DFT results

At the DFT-r2SCAN level, AlTaO$_{4}$ (I$\bar{4}$m2, no. 119) (remark: doubtful: it includes the strain energy of another functional's geometry) shows an enthalpy of formation of -3.11 eV per atom.